We ran r²SCAN+U on Mg6ZnMnO8 [P4/mmm] and found that its O c-axis RMS displacement at 298 K is 0.066 Å and its √⟨u_⊥c²⟩ of O at 298 K is 0.067 Å.
We ran r²SCAN on Li4NCl [R-3m] and found that its Li c-axis RMS displacement at 298 K is 0.137 Å, its √⟨u_⊥c²⟩ of Li at 298 K is 0.125 Å, its N c-axis RMS displacement at 298 K is 0.095 Å, its √⟨u_⊥c²⟩ of N at 298 K is 0.087 Å, its Cl c-axis RMS displacement at 298 K is 0.129 Å and its √⟨u_⊥c²⟩ of Cl at 298 K is 0.108 Å.
When Na3NpO4(OH)2·2H2O [P21/c] is calculated with r²SCAN, the Na a-axis RMS displacement at 298 K is 0.155 Å, the b-axis RMS displacement of Na at 298 K is 0.146 Å, the Na c-axis RMS displacement at 298 K is 0.130 Å, the Np a-axis RMS displacement at 298 K is 0.095 Å, the b-axis RMS displacement of Np at 298 K is 0.091 Å and the Np c-axis RMS displacement at 298 K is 0.089 Å.
When TlMo2O2Cl7 [Pmmn] is calculated with r²SCAN+U+rVV10, the O a-axis RMS displacement at 298 K is 0.196 Å, the b-axis RMS displacement of O at 298 K is 0.163 Å, the O c-axis RMS displacement at 298 K is 0.154 Å, the Cl a-axis RMS displacement at 298 K is 0.150 Å, the b-axis RMS displacement of Cl at 298 K is 0.158 Å and the Cl c-axis RMS displacement at 298 K is 0.176 Å.
When Lu2(CN2)3 [R-3c] is calculated with r²SCAN, the Lu c-axis RMS displacement at 298 K is 0.072 Å, the √⟨u_⊥c²⟩ of Lu at 298 K is 0.092 Å, the C c-axis RMS displacement at 298 K is 0.080 Å, the √⟨u_⊥c²⟩ of C at 298 K is 0.108 Å, the N c-axis RMS displacement at 298 K is 0.085 Å and the √⟨u_⊥c²⟩ of N at 298 K is 0.127 Å.
When monoclinic aluminum niobate is calculated with r²SCAN, the Al a-axis RMS displacement at 298 K is 0.062 Å, the b-axis RMS displacement of Al at 298 K is 0.072 Å, the Al c-axis RMS displacement at 298 K is 0.065 Å, the Nb a-axis RMS displacement at 298 K is 0.058 Å, the b-axis RMS displacement of Nb at 298 K is 0.054 Å and the Nb c-axis RMS displacement at 298 K is 0.058 Å.
When BaCu2CoSe4 [Ama2] is calculated with r²SCAN, the Co a-axis RMS displacement at 298 K is 0.107 Å, the b-axis RMS displacement of Co at 298 K is 0.113 Å, the Co c-axis RMS displacement at 298 K is 0.109 Å, the Se a-axis RMS displacement at 298 K is 0.112 Å, the b-axis RMS displacement of Se at 298 K is 0.123 Å and the Se c-axis RMS displacement at 298 K is 0.119 Å.
When Cd2OS [I-42d] is calculated with r²SCAN, the Cd c-axis RMS displacement at 298 K is 0.124 Å, the √⟨u_⊥c²⟩ of Cd at 298 K is 0.126 Å, the O c-axis RMS displacement at 298 K is 0.107 Å, the √⟨u_⊥c²⟩ of O at 298 K is 0.111 Å, the S c-axis RMS displacement at 298 K is 0.125 Å and the √⟨u_⊥c²⟩ of S at 298 K is 0.118 Å.
We ran r²SCAN+U on Ca2CoZrO6 [P21/c] and found that its Ca a-axis RMS displacement at 298 K is 0.081 Å, its b-axis RMS displacement of Ca at 298 K is 0.082 Å, its Ca c-axis RMS displacement at 298 K is 0.083 Å, its Co a-axis RMS displacement at 298 K is 0.050 Å, its b-axis RMS displacement of Co at 298 K is 0.051 Å and its Co c-axis RMS displacement at 298 K is 0.051 Å.
We ran r²SCAN on FePd5 [Cmmm] and found that its Fe a-axis RMS displacement at 298 K is 0.081 Å, its b-axis RMS displacement of Fe at 298 K is 0.084 Å, its Fe c-axis RMS displacement at 298 K is 0.084 Å, its Pd a-axis RMS displacement at 298 K is 0.074 Å, its b-axis RMS displacement of Pd at 298 K is 0.074 Å and its Pd c-axis RMS displacement at 298 K is 0.074 Å.
When Rb3Sc2Cl9 [R-3c] is calculated with r²SCAN+rVV10, the Rb c-axis RMS displacement at 298 K is 0.199 Å, the √⟨u_⊥c²⟩ of Rb at 298 K is 0.173 Å, the Sc c-axis RMS displacement at 298 K is 0.150 Å, the √⟨u_⊥c²⟩ of Sc at 298 K is 0.123 Å, the Cl c-axis RMS displacement at 298 K is 0.174 Å and the √⟨u_⊥c²⟩ of Cl at 298 K is 0.156 Å.
We ran r²SCAN on Mg2ZnBN3 [P63/mmc] and found that its Mg c-axis RMS displacement at 298 K is 0.074 Å, its √⟨u_⊥c²⟩ of Mg at 298 K is 0.084 Å, its Zn c-axis RMS displacement at 298 K is 0.089 Å, its √⟨u_⊥c²⟩ of Zn at 298 K is 0.079 Å, its B c-axis RMS displacement at 298 K is 0.079 Å and its √⟨u_⊥c²⟩ of B at 298 K is 0.083 Å.
When C7H2NBr2Cl [P21/m] is calculated with r²SCAN+rVV10, the C a-axis RMS displacement at 298 K is 0.157 Å, the b-axis RMS displacement of C at 298 K is 0.154 Å, the C c-axis RMS displacement at 298 K is 0.160 Å, the H a-axis RMS displacement at 298 K is 0.226 Å, the b-axis RMS displacement of H at 298 K is 0.180 Å and the H c-axis RMS displacement at 298 K is 0.234 Å.
When RhSnS [P21/c] is calculated with r²SCAN, the Rh a-axis RMS displacement at 298 K is 0.060 Å, the b-axis RMS displacement of Rh at 298 K is 0.060 Å, the Rh c-axis RMS displacement at 298 K is 0.061 Å, the Sn a-axis RMS displacement at 298 K is 0.071 Å, the b-axis RMS displacement of Sn at 298 K is 0.068 Å and the Sn c-axis RMS displacement at 298 K is 0.071 Å.
We ran r²SCAN+U on La2FeGaO6 [P21/c] and found that its La a-axis RMS displacement at 298 K is 0.070 Å, its b-axis RMS displacement of La at 298 K is 0.074 Å, its La c-axis RMS displacement at 298 K is 0.070 Å, its Fe a-axis RMS displacement at 298 K is 0.061 Å, its b-axis RMS displacement of Fe at 298 K is 0.062 Å and its Fe c-axis RMS displacement at 298 K is 0.062 Å.
We ran r²SCAN+rVV10 on Rb2P2S6 [Immm] and found that its Rb a-axis RMS displacement at 298 K is 0.169 Å, its b-axis RMS displacement of Rb at 298 K is 0.165 Å, its Rb c-axis RMS displacement at 298 K is 0.171 Å, its P a-axis RMS displacement at 298 K is 0.135 Å, its b-axis RMS displacement of P at 298 K is 0.152 Å and its P c-axis RMS displacement at 298 K is 0.127 Å.
We ran r²SCAN+U on MnHf(SO4)3 [R3c] and found that its O c-axis RMS displacement at 298 K is 0.147 Å and its √⟨u_⊥c²⟩ of O at 298 K is 0.154 Å.
We ran r²SCAN+rVV10 on AgIn3Sb2Te2 [P-4m2] and found that its Te c-axis RMS displacement at 298 K is 0.126 Å and its √⟨u_⊥c²⟩ of Te at 298 K is 0.138 Å.
When Sr3MgCoO6 [C2/c] is calculated with r²SCAN+U, the Co a-axis RMS displacement at 298 K is 0.055 Å, the b-axis RMS displacement of Co at 298 K is 0.057 Å, the Co c-axis RMS displacement at 298 K is 0.055 Å, the O a-axis RMS displacement at 298 K is 0.077 Å, the b-axis RMS displacement of O at 298 K is 0.079 Å and the O c-axis RMS displacement at 298 K is 0.079 Å.
We ran r²SCAN+U on Cs3Co2F9 [C2/c] and found that its Cs a-axis RMS displacement at 298 K is 0.161 Å, its b-axis RMS displacement of Cs at 298 K is 0.138 Å, its Cs c-axis RMS displacement at 298 K is 0.150 Å, its Co a-axis RMS displacement at 298 K is 0.127 Å, its b-axis RMS displacement of Co at 298 K is 0.116 Å and its Co c-axis RMS displacement at 298 K is 0.125 Å.
We ran r²SCAN+U on TbCoO3 (terbium cobaltite) [Pnma] and found that its O a-axis RMS displacement at 298 K is 0.069 Å, its b-axis RMS displacement of O at 298 K is 0.068 Å and its O c-axis RMS displacement at 298 K is 0.068 Å.
We ran r²SCAN on Ca3B2N4 [Pnnm] and found that its Ca a-axis RMS displacement at 298 K is 0.092 Å, its b-axis RMS displacement of Ca at 298 K is 0.095 Å, its Ca c-axis RMS displacement at 298 K is 0.091 Å, its B a-axis RMS displacement at 298 K is 0.084 Å, its b-axis RMS displacement of B at 298 K is 0.086 Å and its B c-axis RMS displacement at 298 K is 0.085 Å.
We ran r²SCAN on RbLu(SO4)2 [P2/c] and found that its Rb a-axis RMS displacement at 298 K is 0.117 Å, its b-axis RMS displacement of Rb at 298 K is 0.123 Å, its Rb c-axis RMS displacement at 298 K is 0.161 Å, its Lu a-axis RMS displacement at 298 K is 0.087 Å, its b-axis RMS displacement of Lu at 298 K is 0.075 Å and its Lu c-axis RMS displacement at 298 K is 0.082 Å.
We ran r²SCAN on NdPO4 (neodymium phosphate) [P6222] and found that its Nd c-axis RMS displacement at 298 K is 0.066 Å, its √⟨u_⊥c²⟩ of Nd at 298 K is 0.078 Å, its P c-axis RMS displacement at 298 K is 0.061 Å, its √⟨u_⊥c²⟩ of P at 298 K is 0.084 Å, its O c-axis RMS displacement at 298 K is 0.084 Å and its √⟨u_⊥c²⟩ of O at 298 K is 0.107 Å.
When C6H12N6O10Zn [P-1] is calculated with r²SCAN+rVV10, the Zn a-axis RMS displacement at 298 K is 0.145 Å, the b-axis RMS displacement of Zn at 298 K is 0.126 Å, the Zn c-axis RMS displacement at 298 K is 0.121 Å, the C a-axis RMS displacement at 298 K is 0.136 Å, the b-axis RMS displacement of C at 298 K is 0.113 Å and the C c-axis RMS displacement at 298 K is 0.120 Å.
When orthorhombic calcium chloride [Pnnm] is calculated with r²SCAN+rVV10, the Ca a-axis RMS displacement at 298 K is 0.136 Å, the b-axis RMS displacement of Ca at 298 K is 0.133 Å, the Ca c-axis RMS displacement at 298 K is 0.117 Å, the Cl a-axis RMS displacement at 298 K is 0.163 Å, the b-axis RMS displacement of Cl at 298 K is 0.163 Å and the Cl c-axis RMS displacement at 298 K is 0.138 Å.
We ran r²SCAN+rVV10 on RbAgSe4 [P212121] and found that its Rb a-axis RMS displacement at 298 K is 0.171 Å, its b-axis RMS displacement of Rb at 298 K is 0.182 Å, its Rb c-axis RMS displacement at 298 K is 0.157 Å, its Ag a-axis RMS displacement at 298 K is 0.135 Å, its b-axis RMS displacement of Ag at 298 K is 0.174 Å and its Ag c-axis RMS displacement at 298 K is 0.188 Å.
When T′-Pr2CuO4 [I4/mmm] is calculated with r²SCAN, the Pr c-axis RMS displacement at 298 K is 0.071 Å, the √⟨u_⊥c²⟩ of Pr at 298 K is 0.067 Å, the Cu c-axis RMS displacement at 298 K is 0.080 Å, the √⟨u_⊥c²⟩ of Cu at 298 K is 0.062 Å, the O c-axis RMS displacement at 298 K is 0.096 Å and the √⟨u_⊥c²⟩ of O at 298 K is 0.076 Å.
When perovskite rubidium copper trifluoride [I4/mcm] is calculated with r²SCAN, the Rb c-axis RMS displacement at 298 K is 0.106 Å, the √⟨u_⊥c²⟩ of Rb at 298 K is 0.114 Å, the Cu c-axis RMS displacement at 298 K is 0.074 Å, the √⟨u_⊥c²⟩ of Cu at 298 K is 0.100 Å, the F c-axis RMS displacement at 298 K is 0.108 Å and the √⟨u_⊥c²⟩ of F at 298 K is 0.122 Å.
We ran r²SCAN+rVV10 on Cs3LaI6 [P42/m] and found that its Cs c-axis RMS displacement at 298 K is 0.239 Å, its √⟨u_⊥c²⟩ of Cs at 298 K is 0.187 Å, its La c-axis RMS displacement at 298 K is 0.152 Å, its √⟨u_⊥c²⟩ of La at 298 K is 0.150 Å, its I c-axis RMS displacement at 298 K is 0.243 Å and its √⟨u_⊥c²⟩ of I at 298 K is 0.190 Å.
We ran r²SCAN on K2ZrF6 (potassium fluorozirconate) [C2/c] and found that its K a-axis RMS displacement at 298 K is 0.128 Å, its b-axis RMS displacement of K at 298 K is 0.127 Å, its K c-axis RMS displacement at 298 K is 0.126 Å, its Zr a-axis RMS displacement at 298 K is 0.082 Å, its b-axis RMS displacement of Zr at 298 K is 0.094 Å and its Zr c-axis RMS displacement at 298 K is 0.079 Å.
When CsBaVS4 [Pnma] is calculated with r²SCAN+rVV10, the Cs a-axis RMS displacement at 298 K is 0.183 Å, the b-axis RMS displacement of Cs at 298 K is 0.139 Å, the Cs c-axis RMS displacement at 298 K is 0.148 Å, the Ba a-axis RMS displacement at 298 K is 0.123 Å, the b-axis RMS displacement of Ba at 298 K is 0.139 Å and the Ba c-axis RMS displacement at 298 K is 0.117 Å.